| Formula | System | Method | Remark | Result |
|---|---|---|---|---|
| N_i in an m-HfO₂(001) stack with Ti₃AlC(001) electrodes on both sides | electrode outer plane, interface 1, 7.5×10¹³/cm² | hybrid DFT (HSE06) | one site in one model; run without spin | Bader charge of the N atom -2.22 e |
| AlH₃F_ad → AlH₂F_ad + H_ad on Al-terminated γ-TiAl (110) | - | rev-vdW-DF2 | this method puts whole depositions too far uphill; a bond is so stretched that an adsorbate may be little more than its pieces | surface reaction energy ΔE, each adsorbate in its own cell -0.17 eV |